At the an optimally tuned hybrid (PBE-based) level, Ba$_{2}$PbTiO$_{6}$ (#225) shows a tuned share of exact exchange at short range of 20.5 % and a spread of the Wannier function that it's tuned on of 1.39 Å². At the an optimally tuned hybrid (PBE-based) level, scheelite LiYF$_{4}$ shows a tuned share of exact exchange at short range of 44.9 % and a spread of the Wannier function that it's tuned on of 0.58 Å².